Computed values

crystal, space group, system, functional, remark, result
Cu₃Al, #164, 2 GPa, PBE+SOC, -, electronic DOS in a window of about ±0.2 eV centered on the Fermi energy 0.263 states/eV per atom; average electron speed at the Fermi level 8.192 10⁵ m/s
Ti₂MoIrSi₄, #6, -3% (001) biaxial strain, r2SCAN, "doubtful: the average over energy may be far from the value at the Fermi level itself, and can even change the other way", electronic DOS in a window of about ±0.2 eV centered on the Fermi energy 0.421 states/eV per atom
titanium monosilicide (TiSi), #65, uniaxial strain ∥ [001]: +1.6%, LDA, -, electronic DOS in a window of about ±0.2 eV centered on the Fermi energy 0.540 states/eV per atom; strain energy Es 1.979 meV atom⁻¹; tension-positive uniaxial stress 2.936 GPa
L12 Pt3Ag, Pm-3m, -, r2SCAN, doubtful, electronic DOS in a window of about ±0.2 eV centered on the Fermi energy 0.875 states/eV per atom
NbTi₃Ge₄, #47, under +1.5% shear between [100] and [001], PBEsol, -, electronic DOS in a window of about ±0.2 eV centered on the Fermi energy 0.584 states/eV per atom; strain energy Es 1.799 meV atom⁻¹; shear stress 2.422 GPa
AuGa₃, #223, 2.5 GPa, vdW-DF-cx, doubtful, electronic DOS in a window of about ±0.2 eV centered on the Fermi energy 0.419 states/eV per atom
Au₄MnO₄, #121, "ε = +1.5% along [001], all other strain components zero", PBE, -, electronic DOS in a window of about ±0.2 eV centered on the Fermi energy 0.393 states/eV per atom; spin polarization around the Fermi energy 59.78 %; maximum spin magnetic moment on a single atom 0.624 μ_B; strain energy Es 0.734 meV atom⁻¹; tension-positive uniaxial stress 1.458 GPa
Ge₉C, #8, -, r2SCAN, -, electronic DOS in a window of about ±0.2 eV centered on the Fermi energy 0.054 states/eV per atom
IrPdSi₄, #166, 2 GPa, PBEsol, -, electronic DOS in a window of about ±0.2 eV centered on the Fermi energy 0.206 states/eV per atom
Pt₆TiSi₂, #174, -, PBEsol, -, electronic DOS in a window of about ±0.2 eV centered on the Fermi energy 0.230 states/eV per atom
HgGaSn2O6, R3, +3% biaxial strain in the (0001) plane, PBEsol, -, electronic DOS in a window of about ±0.2 eV centered on the Fermi energy 0.113 states/eV per atom; strain energy Es 19.88 meV atom⁻¹; average of the two in-plane principal stresses (tension taken as positive) 8.582 GPa
Cu₂TlSe₂, #139, keeping the Ag₂TlSe₂ lattice, vdW-DF-cx, -, electronic DOS in a window of about ±0.2 eV centered on the Fermi energy 0.698 states/eV per atom
TaNb₃As₂P₂, #8, uniaxial strain ∥ [100]: +1.6%, PBEsol, doubtful, electronic DOS in a window of about ±0.2 eV centered on the Fermi energy 0.167 states/eV per atom
rock-salt scandium mononitride, -, keeping the HfN lattice, PBE, -, electronic DOS in a window of about ±0.2 eV centered on the Fermi energy 0.021 states/eV per atom; shear modulus (VRH average) 149.3 GPa; Young's modulus E in the Hill approximation 354.4 GPa; elastic stiffness coefficient c11 359.2 GPa; elastic stiffness coefficient c12 103.4 GPa; elastic stiffness coefficient c44 165.6 GPa
TiTaO4, P-4m2, -, LAK, -, electronic DOS in a window of about ±0.2 eV centered on the Fermi energy 0.303 states/eV per atom; spin polarization around the Fermi energy 81.41 %; maximum spin magnetic moment on a single atom 0.809 μ_B
CdZn3, Pmm2, +1.6% uniaxial strain along [010], PBE, -, electronic DOS in a window of about ±0.2 eV centered on the Fermi energy 0.285 states/eV per atom; average electron speed at the Fermi level 10.74 10⁵ m/s; strain energy Es 1.236 meV atom⁻¹; tension-positive uniaxial stress 1.379 GPa